Calculated properties

When tetragonal Mg3Sc2Au2Zn (P-4m2, tetragonal) is calculated with HSE06 hybrid DFT, the mean density of states in a window of roughly ±0.4 eV centred on EF is 0.411 states/eV per atom.

When the (101) surface of SrCoZnP (P4/nmm) (3.5 Å film) is calculated with DFT (PBEsol), the net magnetization is 0.01 μB/atom.

We ran DFT-LDA on a (110)-oriented tetragonal CrTaC2 surface (P4/mmm, tetragonal) (10.8 Å thick layer) and found that its electron work function is 4.38 eV.

When a (100)-oriented orthorhombic YMn2PN surface (Cmcm, orthorhombic) (3.6 Å thick layer) is calculated with DFT-LDA (remark: doubtful), the mean density of states in a window of roughly ±0.2 eV centred on EF is 0.990 states/eV per atom.

We ran DFT (PBEsol) on substitutional Nb on the Al site in B2 FeAl (1-in-16 replacement) and found that its mean density of states in a window of roughly ±0.4 eV centred on EF is 1.106 states/eV per atom, its spin polarization near the Fermi level is -50.68 % and its maximum local spin moment is 0.885 μ_B.

We ran HSE06 hybrid DFT on substitutional In on the Mg site in hexagonal Mg2Ga (P6_3/mmc, hexagonal) (1-in-36 replacement) and found that its mean density of states in a window of roughly ±0.4 eV centred on EF is 0.326 states/eV per atom.

When substitutional As on the Si site (site 2 of 2) in orthorhombic CaPd3Si2 (Imm2, orthorhombic) (1-in-12 replacement) is calculated with DFT (PBEsol), the lattice parameter a is 7.144 Å, the unit-cell parameter b is 9.887 Å, the lattice constant c is 5.641 Å and the volumetric strain based on volume per atom is 0.890 %.

When neutral N at an interstitial site in tetragonal LaPd4P2 (P4_2/mnm, tetragonal) (supercell size: 28 atoms, reference: pure elements) is calculated with PET-OMAD-S (machine-learned potential), the E_form is 0.60 eV.

When substitutional Si on the Sb site in cubic RhZnSb (F-43m, cubic) (1-in-8 replacement) is calculated with r2SCAN meta-GGA, the lattice parameter a is 6.034 Å, the ⟨dNN⟩ (dopant site, 4-fold coordination) is 2.435 Å and the volumetric strain based on volume per atom is -2.091 %.

When trigonal Bi2Sb4S2Te7 (P3m1, trigonal) is calculated with TM, the calculated widest gap in the density of states around EF is 0.212 eV and the calculated energy gap between occupied and unoccupied states is 0.212 eV.

We ran HSE06 hybrid DFT on a (11-20)-oriented hexagonal Co3NiCu2 surface (P-6m2, hexagonal) (3.7 Å thick layer) (remark: doubtful: the cells may be in different spin or electronic states, so their differences needn't come from the stated change) and found that its mean density of states in a window of roughly ±0.2 eV centred on EF is 0.192 states/eV per atom and its spin polarization near the Fermi level is 14.79 %.

We ran HSE06 hybrid DFT on tetragonal BaCaRh2Ge2 (P4mm, tetragonal) and found that its mean density of states in a window of roughly ±0.4 eV centred on EF is 0.393 states/eV per atom.